{"compound": "La4NiAl3", "space_group": "Pmm2", "system": "on the lattice of La4NiGa3", "method": "r²SCAN", "mean density of states in a window of roughly ±0.2 eV centred on EF [states/eV per atom]": 0.914}
{"compound": "Nb₄B₂SnGe", "space_group": "P6̄m2", "method": "HSE", "mean density of states in a window of roughly ±0.2 eV centred on EF [states/eV per atom]": 0.456}
{"compound": "Ga3AlN2P2", "space_group": "P3m1", "system": "on the lattice of Ga3AlN2As2", "method": "GGA-PBEsol", "mean density of states in a window of roughly ±0.2 eV centred on EF [states/eV per atom]": 0.090}
{"compound": "Ta2Nb3C2N3", "space_group": "P-6m2", "system": "on the lattice of Ta2Mo3C2N3", "method": "HSE", "mean density of states in a window of roughly ±0.2 eV centred on EF [states/eV per atom]": 0.296}
{"compound": "LaIrBiO6", "space_group": "P312", "method": "PBEsol+U", "mean density of states in a window of roughly ±0.2 eV centred on EF [states/eV per atom]": 0.509, "degree of spin polarisation around EF [%]": -53.82, "highest spin moment of any atom [μ_B]": 0.608}
{"compound": "LaInAlGe₂", "space_group": "P3m1", "method": "r²SCAN", "mean density of states in a window of roughly ±0.2 eV centred on EF [states/eV per atom]": 0.364, "ħω_p (directional average) [eV]": 3.950, "ħω_p,ab [eV]": 4.738, "ωp ∥ c [eV]": 1.385, "product of resistivity and electron mean free path, averaged over directions [10⁻¹⁶ Ω m²]": 22.03, "ρ0λ within the basal plane [10⁻¹⁶ Ω m²]": 15.67}
{"compound": "Ga5N2AsSb2", "space_group": "R3m", "method": "v2-sregTM", "mean density of states in a window of roughly ±0.2 eV centred on EF [states/eV per atom]": 0.155}
{"compound": "Ti2NiB2", "space_group": "P4/mbm", "system": "on the lattice of Ti2RuB2", "method": "TPSS", "mean density of states in a window of roughly ±0.2 eV centred on EF [states/eV per atom]": 0.871}
{"compound": "MgScNi", "space_group": "I4mm", "method": "r²SCAN+rVV10", "mean density of states in a window of roughly ±0.2 eV centred on EF [states/eV per atom]": 0.575, "Fermi velocity averaged over the Fermi surface [10⁵ m/s]": 4.758, "ħω_p (directional average) [eV]": 4.723, "ħω_p,ab [eV]": 4.556, "ωp ∥ c [eV]": 5.039, "product of resistivity and electron mean free path, averaged over directions [10⁻¹⁶ Ω m²]": 12.53}
{"compound": "HfTaIn4", "space_group": "P4/mmm", "system": "+1% biaxial strain in the (001) plane", "method": "HSE", "mean density of states in a window of roughly ±0.2 eV centred on EF [states/eV per atom]": 0.414, "E(ε) − E(0) [meV atom⁻¹]": 2.488, "direction-averaged in-plane stress σip (positive for tension) [GPa]": 1.597}
{"compound": "Ru₂Ge", "space_group": "Fm3̄m", "method": "LDA", "mean density of states in a window of roughly ±0.2 eV centred on EF [states/eV per atom]": 1.293, "Fermi velocity averaged over the Fermi surface [10⁵ m/s]": 4.536}
{"compound": "Cu₂SnGeTe₄", "space_group": "I4̄2m", "method": "GGA-PBEsol", "mean density of states in a window of roughly ±0.2 eV centred on EF [states/eV per atom]": 0.542}
{"compound": "ScCo₂Pb", "space_group": "Fm3̄m", "method": "LDA", "mean density of states in a window of roughly ±0.2 eV centred on EF [states/eV per atom]": 0.516, "Fermi velocity averaged over the Fermi surface [10⁵ m/s]": 3.443, "degree of spin polarisation around EF [%]": 41.54, "highest spin moment of any atom [μ_B]": 0.585}
{"compound": "LaZnSi", "space_group": "P-6m2", "system": "+2% biaxial strain in the (0001) plane", "method": "r²SCAN-L", "mean density of states in a window of roughly ±0.2 eV centred on EF [states/eV per atom]": 0.690, "Fermi velocity averaged over the Fermi surface [10⁵ m/s]": 3.274, "E(ε) − E(0) [meV atom⁻¹]": 8.766, "direction-averaged in-plane stress σip (positive for tension) [GPa]": 3.529}
{"compound": "Sr2Au3Pb", "space_group": "R-3m", "method": "HISS", "mean density of states in a window of roughly ±0.2 eV centred on EF [states/eV per atom]": 0.361}
{"compound": "Sn₂PbSi₅", "space_group": "P4̄2m", "system": "uniaxially strained by -0.75% along [001]", "method": "vdW-DF3-opt1", "mean density of states in a window of roughly ±0.2 eV centred on EF [states/eV per atom]": 0.022, "E(ε) − E(0) [meV atom⁻¹]": 0.341, "uniaxial stress (tension positive) [GPa]": -0.519}